DFT results

Within harmonic transition-state theory on r2SCAN+rVV10//rev-vdW-DF2, *CH3CH + *O → *CH3C + *OH on Mo(111) (remark: the same calculation in rev-vdW-DF2 missed its lab check on barriers) is found to have a log10 of the forward reaction rate per site in s⁻¹ at unit coverages and 200 °C of 5.6, a log10 of the forward reaction rate per site in s⁻¹ at unit coverages and 300 °C of 6.7, a log10 of the forward reaction rate per site in s⁻¹ at unit coverages and 400 °C of 7.6 and a log10(k_rev/s⁻¹) at 300 °C, per site at unit coverages of 6.7. Within harmonic transition-state theory on optB88-vdW//rev-vdW-DF2, RuO3(ads) → RuO2(ads) + O(ads) on Ru(0001) at an I precoverage of 5.9 nm⁻² (supercell area of 1.02 nm²) (remark: the same calculation in rev-vdW-DF2 missed its lab check on clean surfaces' barriers; the saddle has no imaginary mode on a rigid slab) is found to have a log10 k_fwd (s⁻¹) at 200 °C of 11.6, a log10 k_fwd (s⁻¹) at 300 °C of 11.7, a log10 k_fwd (s⁻¹) at 400 °C of 11.8 and a log10(k_rev/s⁻¹) at 300 °C, per site at unit coverages of 2.7.